Computed values

Compound	Symmetry	System	Method	Remark	Electron affinity [eV]
Cu2GeS3	Cmc21, orthorhombic	(100) surface, 11.0 Å film	PBEsol	-	4.24
SrSnF6	Fm-3m, cubic	(001) surface, 8.7 Å film	r2SCAN+D3(BJ)	-	3.31
Ca2BiF	P21/c, monoclinic	(001) surface, 6.9 Å film	vdW-DF3-opt1	-	2.76
MoO2Cl2	-	N substituting for O (site 2 of 2) in a sheet, 1 in 8	r2SCAN+rVV10	-	7.49
ScCrO4	I41/amd, tetragonal	(110) surface, 9.5 Å film	HSE06	-	4.61
Li4CuNCl2	Immm, orthorhombic	(100) surface, 9.0 Å film	PBEsol+U	-	3.20
K2AgVS4	Fddd, orthorhombic	(010) surface, 12.8 Å film	HISS	-	3.38
SrLaAuSTe2	Cmcm, orthorhombic	(010) surface, 21.6 Å film	PBEsol	-	2.99
Ba2SrS3	P-3m1, trigonal	(10-10) surface, 3.8 Å film	HSEsol	-	1.82
CaGeO3 perovskite	Pnma	(001) surface, 5.3 Å film	r2SCAN	-	2.26
KCNS	Pbcm	(010) surface, 9.9 Å film	HSE06@PBE	-	1.35
HfSSe	-	nanosheet	rev-vdW-DF2	-	5.16
SnZnSeTe	-	Vac_Zn⁰ defect in a sheet, 36-atom cell	HSE06	doubtful	5.96
SnGe2Se2Te	Cmc21, orthorhombic	(100) surface, 8.7 Å film	vdW-DF2	-	4.10
Ga5P3As2	Imm2	(100) surface, 7.8 Å film	LDA	-	4.18
CaSn2Te3	P-3m1, trigonal	(10-10) surface, 15.4 Å film	r2SCAN+rVV10	-	4.03